Calculated properties

r2SCAN+rVV10 gives Pm-3m SmRh(111) on P63/mmc WSe2(0001) (remark: this method failed a lab check: work of separation) a W_sep of 1.05 J m-2.

r2SCAN+rVV10 gives F-43m SiGe(110) on I41/a SrZnF4(001) a W_sep of 1.01 J m-2, a minimum atom–atom distance between film and substrate of 1.69 angstrom and an interface dipole barrier of 0.994 eV.